Computed values

Q: What does PBEsol on HSE06 geometries give for a complex of a H interstitial and P replacing N (Hᵢ–P_N) in wurtzite GaN (charge 0, spin 1/2, about Cs symmetry, nucleus: Ga with 4 N at 1.91 to 1.96 Å, 4.21 Å from the atom with the most spin, mean of 2 alike) (remark: this charge is never the stable one)?
A: The quadrupole coupling eQVzz/h of ⁶⁹Ga is 6.24 MHz and the net spin on the atom (in its Voronoi cell) is 0.006 electrons.